First-principles data

* Fe(110) carrying one adatom, reaction Fe* + 2 HCl(g) + NH3(g) → FeCl2(NH3)(g) + H2(g) at the added Fe atom (originally bonded to 4 Fe), A = 1.44 nm² per surface cell: rev-vdW-DF2//r²SCAN+rVV10 (remark: not checked against measurements) overall reaction energy per atom removed -0.99 eV
* bulk SnF4 (space group I4/mmm), etch reaction SnF4(s) + 4 H2(g) → SnH4(g) + 4 HF(g): rev-vdW-DF2//r²SCAN+rVV10 (remark: only r2SCAN+rVV10 has a lab check's verdict) overall reaction energy per atom removed 2.86 eV
* ScF3(100), fivefold site, reaction Sc* + 3 F* + 3 Zn(C2H5)2(g) → Sc vacancy + Sc(C2H5)3(g) + 3 ZnF(C2H5)(g) at a top Sc atom (originally bonded to 5 F), A = 1.62 nm² per surface cell: r²SCAN+rVV10 (remark: this method missed its lab check on which materials etch; includes a rearrangement of the surface; the vacancy's form may be peculiar to r2SCAN+rVV10) overall reaction energy per atom removed 9.44 eV
* six-coordinate site of α-AlF3(01-12), reaction Al* + 3 F* + 2 SiI4(g) → Al vacancy + AlFI2(g) + 2 SiFI3(g) at a top Al atom (originally bonded to 6 F), A = 1.92 nm² per surface cell: rev-vdW-DF2//r²SCAN+rVV10 (remark: r2SCAN+rVV10 missed its lab check on which materials etch) overall reaction energy per atom removed 4.50 eV
* rutile SnO2(110) fluorinated to a coverage of 9.3 F atoms/nm², reaction Sn* + 4 F* + 4 Htfac(g) → Sn vacancy + Sn(tfac)4(g) + 4 HF(g) (tfac = trifluoroacetylacetonate) at a top Sn atom (originally bonded to 5 O and 1 F), A = 1.29 nm² per surface cell: HSE06-D3(BJ)//r²SCAN+rVV10 (remark: r2SCAN+rVV10 missed its lab check on which materials etch; sensitive to the slab's thickness; the last uptake includes an O atom's return to its site) overall reaction energy per atom removed 5.88 eV
* PdCl2 in its bulk form (space group Pnnm), etch reaction PdCl2(s) + 2 C2H6(g) → Pd(C2H5)2(g) + 2 HCl(g): r²SCAN+rVV10 overall reaction energy per atom removed 4.28 eV
* HfO2(-111) (monoclinic, fluorinated surface, 18.3 F/nm²), reaction Hf* + 4 F* + 3 H(Me2amd)(g) → Hf vacancy + HfF(Me2amd)3(g) + 3 HF(g) (Me2amd = N,N'-dimethylacetamidinate) at a top Hf atom (originally bonded to 6 F; already out on the surface, 6.3 Å from its lattice site), 1.31 nm² cell of a rebuilt version of the surface: ωB97M-V//r²SCAN+rVV10 (remark: r2SCAN+rVV10 missed its lab check on which materials etch; the surface has many rebuilt forms, and lower ones may exist; the surface is metastable, as it has a lower form) overall reaction energy per atom removed 3.68 eV
* bulk LiF (space group Fm-3m), etch reaction LiF(s) + Hacnac(g) → Li(acnac)(g) + HF(g) (acnac = 4-iminopent-2-en-2-olate): r²SCAN+rVV10 overall reaction energy per atom removed 2.71 eV
* bulk CuCl (space group F-43m), etch reaction CuCl(s) + CF3COOH(g) → Cu(CF3COO)(g) + HCl(g): HSE06-D3(BJ)//r²SCAN+rVV10 (remark: only r2SCAN+rVV10 has a lab check's verdict) overall reaction energy per atom removed 3.21 eV
* bulk BaF2 (space group Fm-3m), etch reaction BaF2(s) + 2 H2(g) → BaH2(g) + 2 HF(g): rev-vdW-DF2//r²SCAN+rVV10 (remark: only r2SCAN+rVV10 has a lab check's verdict) overall reaction energy per atom removed 8.52 eV
* LaCl3 in its bulk form (space group P63/m), etch reaction LaCl3(s) + 2 HBr(g) → LaClBr2(g) + 2 HCl(g): ωB97M-V//r²SCAN+rVV10 (remark: only r2SCAN+rVV10 has a lab check's verdict) overall reaction energy per atom removed 3.69 eV
* MgF2 in its bulk form (space group P42/mnm), etch reaction MgF2(s) + 2 NMe3(g) → MgF2(NMe3)2(g): r²SCAN+rVV10 overall reaction energy per atom removed 1.80 eV
* ZnF2(110) slab with one more ZnF2 unit, reaction Zn* + 2 F* + 2 SiBr4(g) → ZnBr2(g) + 2 SiFBr3(g) at the added Zn atom (originally bonded to 5 F), A = 1.65 nm² per surface cell: rev-vdW-DF2//r²SCAN+rVV10 (remark: r2SCAN+rVV10 missed its lab check on which materials etch) overall reaction energy per atom removed -0.71 eV
* bulk GaF3 (space group R-3c), etch reaction GaF3(s) + 2 iPrOH(g) → GaF(OiPr)2(g) + 2 HF(g): r²SCAN+rVV10 overall reaction energy per atom removed 3.29 eV
* bulk LaF3 (space group P-3c1), etch reaction LaF3(s) + 3 H2O(g) → La(OH)3(g) + 3 HF(g): rev-vdW-DF2//r²SCAN+rVV10 (remark: only r2SCAN+rVV10 has a lab check's verdict) overall reaction energy per atom removed 6.05 eV
* non-crystalline ZrF4, reaction Zr* + 4 F* + 4 CH4(g) → Zr vacancy + Zr(CH3)4(g) + 4 HF(g) at a top Zr atom (originally bonded to 6 F), A = 1.39 nm² per surface cell: HSE06-D3(BJ)//r²SCAN+rVV10 (remark: r2SCAN+rVV10 missed its lab check on which materials etch; one site of one small amorphous model) overall reaction energy per atom removed 12.25 eV